Q: What does HSE give for a P vacancy near the interface between Al2O3 and In-terminated InP(001) (4.9 Å into the InP from interface 2, the lower cation-terminated (001) face of InP against Al2O3, at a site bonded to 4 In) (remark: one site in one model; a metastable level; this method missed its lab check)?
A: The defect transition level (+3/+2) above E_V of InP is 0.48 eV, the E_c − E(+3/+2), InP is 0.84 eV, the (+3/+2) charge transition level above the a-Al2O3 VBM is 1.75 eV, the trap level (+3/+2) below E_C of a-Al2O3 is 3.69 eV, the defect transition level (+2/+1) above E_V of InP is 0.12 eV and the E_c − E(+2/+1), InP is 1.20 eV.

Task: estimate the HSE result for interstitial H near the interface of HfO2 on In-terminated InP(001) (4.3 Å into the amorphous HfO2 from interface 1, the upper cation-terminated (001) face of InP against HfO2, bonded to 1 O at charge +1, bonded to 3 Hf at charge -1) (remark: one site in one model; one charge is only metastable; includes a wider rearrangement of the stack; its depth differs with its charge; this method missed its lab check).
Answer: defect transition level (+1/-1) above E_V of InP 2.06 eV, E_c − E(+1/-1), InP -0.74 eV, (+1/-1) charge transition level above the a-HfO2 VBM 3.72 eV and trap level (+1/-1) below E_C of a-HfO2 1.83 eV